Simulation summary

P-doped Mo(100) (one substitutional dopant, site 1.4 Å below the surface) was studied in RPBE on rescaled rev-vdW-DF2 geometries (remark: the same calculation in rev-vdW-DF2 missed its lab check on pure metals), where its ΔE_sub (P from PH₃(g) − 3/2 H₂(g), Mo to Mo(s)) equals 0.06 eV and its segregation energy ΔE_seg referenced to a like site 4.6 Å beneath the surface (negative values favour this site) equals -0.60 eV.
Within rev-vdW-DF2, Ni in place of one Al atom 4.0 Å below the Al-terminated Al3Ti(110) surface (Ni relaxes off the site) (remark: this method missed its lab check on pure metals) is found to have an energy change on replacing one Al with Ni (solid Al and ferromagnetic solid Ni reservoirs) of 0.93 eV.